{"formula": "InGaZnO4 in a low-density amorphous state at 5.53 g/cm³", "case": "Zn atom (with a share of the trapped electrons; neighbours O at 2.01, 2.01 and 2.06 Å; nearest metal Ga at 2.51 Å; 1.76 Å from the defect) at an O vacancy (charge 0; the missing O was bonded to 1 In, 2 Ga and 1 Zn; nearest metals Ga at 1.7 Å, Zn at 1.8 Å, In at 2.4 Å, Ga at 2.5 Å and Ga at 3.4 Å)", "xc": "HSE06 on r2SCAN geometries", "remark": "such values missed their lab check; a learned potential made the glass", "⁶⁷Zn NMR quadrupolar coupling parameter C_Q [MHz]": 13.9, "electric field gradient asymmetry parameter": 0.78}